Computed values

[r2SCAN+D3(BJ)] C6H6INO (P21): static dielectric constant = 4
[PBEsol] Al₂PAs (R3̄m, #166) (remark: doubtful): static dielectric constant = 15
[r²SCAN] LiNb₃O₈ (P2₁/c, #14): static dielectric constant = 35; vs lab value: static permittivity = 34 (ceramic, at microwave frequency)
[PBEsol] YGaCO (P63mc): static dielectric constant = 20
[PBEsol] MgZn₂O₃ (I4̄m2, #119), biaxially strained by +2% in the (110) plane (remark: doubtful): static dielectric constant = 8
[PBEsol] GaAlPAs (Pmm2, #25), +2.25% biaxial (100) strain at constant perpendicular cell length (remark: doubtful): static dielectric constant = 13
[r²SCAN] La3NbO7 (Pnma), +2.4% biaxial strain in the (100) plane: static dielectric constant = 34
[PBEsol] Sr₂GaNbO₆ (I4/m, #87): static dielectric constant = 30
[PBEsol] GaAl4N5 (I4/m): static dielectric constant = 22
[r2SCAN+D3(BJ)] α-UH₂O₄: static dielectric constant = 9
[PBEsol] GeSiO₄ (P4̄2₁m, #113), biaxially strained by +0.8% in the (100) plane: static dielectric constant = 13
[PBEsol] GaAl₃P₄ (Pmm2, #25), biaxially strained by +0.75% in the (100) plane: static dielectric constant = 11
[PBEsol] SnSi₅N₈ (F4̄3m, #216): static dielectric constant = 14
[PBEsol] willemite-II Si₃N₄ (I4̄3d, #220), +1.5% biaxial (001) strain at constant perpendicular cell length: static dielectric constant = 10; vs lab value: unstrained Si3N4 (phase not stated): static permittivity = 7 (298 K)
[r²SCAN] 21H-SiC, +3% biaxial (0001) strain at constant perpendicular cell length: static dielectric constant = 10; vs lab value: unstrained SiC (phase not stated): static permittivity = 9.7 (substrate material)
[PBEsol] K₂TaNbO₆ (Cm, #8), uniaxial strain ε = +2% along [001]: static dielectric constant = 75; vs lab value: KTa0.50Nb0.50O3 (alloy): static permittivity = 290 (at 12.5 GHz, 350 nm film on R-plane sapphire, resonant cavity)
[PBEsol] ZnIn₂Se₄ (P4̄2m, #111) (remark: doubtful): static dielectric constant = 12
[r2SCAN+D4] C₂H₅F₆N₂Bi (P2₁/c, #14): static dielectric constant = 5
[PBEsol] wurtzite MgSe (P6₃mc, #186), -2.25% strain along the [11̄00] axis, no transverse cell relaxation: static dielectric constant = 7
[PBEsol] t-ZrO₂: static dielectric constant = 50; vs lab value: static permittivity = 26 (tetragonal, ceramic, 298 K, at 100 kHz)
[PBEsol] HgGeTeO₆ (P312, #149) (remark: doubtful): static dielectric constant = 13
[PBEsol] beta-quartz SiO₂: static dielectric constant = 5; vs lab value: SiO2 (amorphous, fused quartz): static permittivity = 3.9 (at 1 MHz)
[PBEsol] Be₂Ge₂P₃As (C2, #5) (remark: doubtful): static dielectric constant = 12
[PBEsol] LiTaPtZn (F-43m) (remark: doubtful): static dielectric constant = 30
[PBEsol] Na2H4ScO4Cl (P4/nmm), on the lattice of Na2H4AlO4Cl: static dielectric constant = 7
[PBEsol] vacancy-ordered double perovskite Cs2PtCl6 (Fm-3m), +1.6% uniaxial strain along [110]: static dielectric constant = 6
[r2SCAN+D3(BJ)-ATM] Sn₂ZrO₄ (P4₂/mbc, #135): static dielectric constant = 17
[PBEsol] Mg5BeSSe5 (R3): static dielectric constant = 8
[r2SCAN+D4] C₆H₅IN₂ (P1̄, #2): static dielectric constant = 6
[PBEsol] Be₃HgS₄ (P4̄3m, #215): static dielectric constant = 10
[PBEsol] Li2SiF6 (P321), on the lattice of Li2GeF6: static dielectric constant = 12
[PBEsol] Ta2O5 (Cmmm), started as Cmmm: static dielectric constant = 113; vs lab value: Ta2O5 (phase not stated): static permittivity = 25 (298 K, approximate)